Simulation summary

FeCo2Pt (P4/mmm) by r2SCAN meta-GGA -> formation energy -0.16 eV/atom
YMnNi2Al2 (P6/mmm) by GGA-PBE -> largest atomic moment 2.91 μB, magnetisation 0.35 T, size of the spin polarisation at Fermi level 4 %, lead of parallel spins over the best other order 47 meV per magnetic atom
Ce2CrN3 (Immm) by GGA-PBE -> density 7.60 g/cm³, energy above competing phases -68 meV/atom, cohesive energy 6.04 eV/atom, states at Fermi level 0.43 per eV per atom
ZrCrB4 (Cmmm), non-spin-polarized by GGA-PBE -> computed band gap 0.00 eV